DFT results

r2SCAN predicts that tetragonal NpPu₄O₁₀ in #87 has an electron mass m* in the basal (ab) plane of 5.3 m0 and an electron mass parallel to the c-axis of 32 m0.

r2SCAN gives monoclinic Cs₂Sr₂NpO₆ in #12 an electron effective mass at 8° from the normal to the bc plane of 14 m0, an electron effective mass along [010] of 22 m0 and an electron effective mass at 8° from the c axis of 28 m0.

r2SCAN+rVV10 predicts that KAgS in Pnma has an electron effective mass along [010] of 0.52 m0, an electron mass parallel to the c-axis of 1.1 m0 and a m_e* along a of 1.5 m0.

r2SCAN+U predicts that monoclinic Na₂ZnMn₂O₆ in #12 has an electron effective mass along [010] of 1.8 m0, an electron mass 6° off the a-axis of 2.6 m0 and an electron effective mass along a direction 6° from the reciprocal axis c* of 4.0 m0.